rhombohedral SrCo(SO4)2 in R-3
functional: r2SCAN+U
formation energy: -2.01 eV per atom

γ-LiBO2, temperature: 300, grain: 20
functional: r²SCAN
lattice thermal conductivity in its best direction at 300 K by the Boltzmann equation in r2SCAN: 37.89 W/(m K)
mean lattice thermal conductivity with one isotope of each element at 300 K by the Boltzmann equation in r2SCAN: 36.49 W/(m K)
share of the heat-carrying phonons' scattering that is by four-phonon collisions at 300 K by the Boltzmann equation in r2SCAN: 3.8 %
free path beyond which half of the heat is carried at 300 K by the Boltzmann equation in r2SCAN: 72.5 nm
lattice thermal conductivity along a at 300 K by the Boltzmann equation in r2SCAN: 34.00 W/(m K)
lattice thermal conductivity along b at 300 K by the Boltzmann equation in r2SCAN: 34.00 W/(m K)

trigonal YBiTe in P3m1
functional: r2SCAN+rVV10
net magnetic moment: 0.00 μB per atom

orthorhombic Cs3In6Sb2As4 in Immm
functional: r2SCAN+rVV10
formation energy: -0.43 eV per atom

YTaRhIrSb2 in I212121, (001) surface
functional: r²SCAN
ionization potential: 3.73 eV

hexagonal Mg2TiVWN5 in P6_3mc
functional: r²SCAN
largest atomic moment: 0.91 μB
magnetisation: 0.00 T
size of the spin polarisation at Fermi level: 0.00 %
lead of parallel spins over the best other order: -64 meV per magnetic atom

orthorhombic ordered Hg0.25Zn0.75Se in Pmn2_1
functional: HSE06
theoretical least direct gap: 1.70 eV

AlAsO4 in Cmmm
functional: TASK
theoretical excess of the least direct gap over the band gap in TASK: 0.00 eV

trigonal KIn5Te6 in P-3m1, spin-orbit: if heavy
functional: Ziman's formula (on r2SCAN's electron-phonon coupling, with PBEsol's spin-orbit correction)
rise of the phonon-limited resistivity with temperature at 300 K in r2SCAN, with any correction for spin-orbit coupling: 0.341 % per K

rhombohedral Tl2MgSe2 in R-3m
functional: rev-vdW-DF2
net magnetic moment: 0.00 μB per atom

tetragonal Be3As2 in I-42d, temperature: 300, bands: hse06, carriers: electrons, doping: 19
functional: strained cells' levels (r2SCAN, without spin-orbit coupling)
electrons' deformation potential: 3.5 eV

hexagonal LiVS2 in P6_3/mmc
functional: r2SCAN+rVV10
theoretical band gap: 0.57 eV

cubic Fe3Pd in Fm-3m, (111) facet
functional: r²SCAN
surface energy: 2.22 J/m²

Tl2PbCr2O8 in R-3m
functional: r2SCAN+rVV10
net magnetic moment: 0.00 μB per atom

trigonal Hf3TeSe5 in P31m, (10-12) facet
functional: r2SCAN+rVV10
surface energy: 0.54 J/m²

monoclinic Ag2Mg2CdTe4 in C2/m, (201) facet
functional: r2SCAN+rVV10
surface energy: 0.45 J/m²

Ba2HgTaO6 in Fm-3m
functional: G0W0@r2SCAN
narrowing of the bands at the Fermi level by G0W0 from r2SCAN: -10 %
occupied bandwidth by G0W0 from r2SCAN: 4.72 eV
quasiparticle weight Z at the Fermi level by G0W0 from r2SCAN: 0.59

hexagonal ordered W0.25Mo0.75Se2 in P-6m2
functional: HSE06+D3
volume: 18.9 Å³ per atom

HfTiO4 in P-1
functional: r2SCAN+rVV10
net magnetic moment: 0.00 μB per atom

rhombohedral Ga2SbSe2 in R-3m
functional: HSE06
remark: without spin-orbit coupling
theoretical band gap: 0.31 eV

ZnCoS2 in I-42d, (001) surface
functional: r²SCAN
remark: may be polar
surface energy: 1.03 J/m²

cubic NaMg3NbAs4 in P-43m, temperature: 300
functional: Boltzmann equation in r2SCAN
mean lattice thermal conductivity at 300 K by the Boltzmann equation in r2SCAN: 5.12 W/(m K)
lattice thermal conductivity in its worst direction at 300 K by the Boltzmann equation in r2SCAN: 5.12 W/(m K)
ratio of the best direction's lattice thermal conductivity to the worst's at 300 K by the Boltzmann equation in r2SCAN: 1.00
mean width of the phonons, as a share of their frequency, at 300 K by the Boltzmann equation in r2SCAN: 2.07 %
share of the lattice thermal conductivity that is tunnelling between modes at 300 K by the Boltzmann equation in r2SCAN: 2.49 %

FePd9O10 in P2/m
functional: r2SCAN+U
density: 7.80 g/cm³
energy above competing phases: 44 meV/atom
states at Fermi level: 0.16 per eV per atom

cubic Ru3OsSi4 in Im-3m
functional: r²SCAN
volume: 12.4 Å³ per atom

monoclinic Li2MgTiO4 in Pc
functional: HSE06
theoretical band gap: 6.79 eV

hexagonal BaAg3AuCd in P-6m2, (21-31) facet
functional: r²SCAN
surface energy: 0.71 J/m²

ZnIn in R-3m
functional: r2SCAN+rVV10
density: 7.45 g/cm³
energy above competing phases: 106 meV/atom
cohesive energy: 2.06 eV/atom
states at Fermi level: 0.31 per eV per atom

triclinic La2(SeO3)3 in P-1
functional: r²SCAN
density: 4.91 g/cm³
energy above competing phases: 30 meV/atom
cohesive energy: 4.94 eV/atom

orthorhombic LiNiAsO4 in Imma, (100) facet
functional: r2SCAN+U
surface energy: 1.16 J/m²

rhombohedral ordered La2Sn1.5Ge0.5O7 in R-3m, temperature: 300
functional: Boltzmann equation in PET-MAD, on a structure that the potential relaxed and DFT didn't
mean lattice thermal conductivity at 300 K by the Boltzmann equation in a learned potential: 4.47 W/(m K)
lattice thermal conductivity in its best direction at 300 K by the Boltzmann equation in a learned potential: 5.49 W/(m K)
lattice thermal conductivity in its worst direction at 300 K by the Boltzmann equation in a learned potential: 3.96 W/(m K)
ratio of the best direction's lattice thermal conductivity to the worst's at 300 K by the Boltzmann equation in a learned potential: 1.39
mean lattice thermal conductivity with one isotope of each element at 300 K by the Boltzmann equation in a learned potential: 4.48 W/(m K)
mean width of the phonons, as a share of their frequency, at 300 K by the Boltzmann equation in a learned potential: 2.60 %

rock-salt YTe in Fm-3m
functional: r2SCAN+rVV10
formation energy: -1.54 eV per atom

hexagonal ZrN in P6_3/mmc, spin-orbit: if heavy
functional: r²SCAN
resistivity at 300 K of a square wire 8 nm wide in r2SCAN, with any correction for spin-orbit coupling: 35.6 μΩ cm